First-principles data

SG4 predicts that a neutral vacant titanium site (Va_Ti) in Zr2TiAu [P4/mmm] (calculated in a cell of 32 atoms) has a density of states within about 0.4 eV of the Fermi energy of 0.987 states/eV per atom.
LDA predicts that a cadmium-for-calcium substitution (Cd_Ca) in Sr2CaAu2 [P4/mbm] (substituted fraction x = 1/6) has a density of states within about 0.4 eV of the Fermi energy of 0.568 states/eV per atom.
r2SCAN predicts that a nickel-for-copper substitution (Ni_Cu) in Ag2CuAl2 [R3m] (substituted fraction x = 1/7) has a density of states within about 0.4 eV of the Fermi energy of 0.299 states/eV per atom.
r2SCAN predicts that an iron-for-copper substitution (Fe_Cu) in Hf4PdCu [Cmmm] (substituted fraction x = 1/6) has a density of states within about 0.4 eV of the Fermi energy of 0.645 states/eV per atom.
r2SCAN predicts that a selenium-for-sulfur substitution (Se_S) in PtPS [P213] (substituted fraction x = 1/16) has a density of states within about 0.4 eV of the Fermi energy of 0.455 states/eV per atom.
TM predicts that a platinum-for-palladium substitution (Pt_Pd) in PdAl [P213] (substituted fraction x = 1/16) has a density of states within about 0.4 eV of the Fermi energy of 0.275 states/eV per atom.
PBEsol predicts that a zirconium-for-hafnium substitution (Zr_Hf) in HfNi2B2 [I4/mmm] (substituted fraction x = 1/5) has a density of states within about 0.4 eV of the Fermi energy of 0.545 states/eV per atom.
PBEsol gives Ba4Al [I4/m] a density of states within about 0.4 eV of the Fermi energy of 1.104 states/eV per atom.
MS0 gives ZnInAl10 [C2/m] a density of states within about 0.4 eV of the Fermi energy of 0.342 states/eV per atom.
HSE12s predicts that a neutral vacant copper site (Va_Cu) in La2Cu3Al [P63/mmc] (calculated in a cell of 36 atoms) has a density of states within about 0.4 eV of the Fermi energy of 0.419 states/eV per atom.
PBEsol predicts that a germanium-for-carbon substitution (Ge_C) (site 2 of 2) in Hf4Ti2Al3C3 [C2/c] (substituted fraction x = 1/6) has a density of states within about 0.4 eV of the Fermi energy of 0.437 states/eV per atom.
PBEsol predicts that a neutral Se vacancy (next to 2 Pd and 1 Sn) in Pd2SnTe3Se3 [Cm] (27-atom cell) has a density of states within about 0.4 eV of the Fermi energy of 0.473 states/eV per atom.
r2SCAN gives neutral germanium on the arsenic site (Ge_As) in BaPd2GeAs [I4/mmm] (calculated in a cell of 30 atoms) a density of states within about 0.4 eV of the Fermi energy of 0.432 states/eV per atom.
vdW-DF-cx predicts that CsRbCd2SbAs [Imm2] has a density of states within about 0.4 eV of the Fermi energy of 0.116 states/eV per atom.
HSE06 predicts that a scandium-for-tantalum substitution (Sc_Ta) (next to 3 Au, 1 Ta and 12 V) in Ta3V8Au [P3m1] (x_Sc = 16.7%) has a density of states within about 0.4 eV of the Fermi energy of 0.655 states/eV per atom.
WC predicts that an iron-for-gallium substitution (Fe_Ga) in MAX-phase niobium gallium carbide (x_Fe = 12.5%) has a density of states within about 0.4 eV of the Fermi energy of 0.420 states/eV per atom, a spin polarization ratio near the Fermi energy of -2.47 % and a maximum atom-resolved spin moment of 2.769 Bohr magnetons.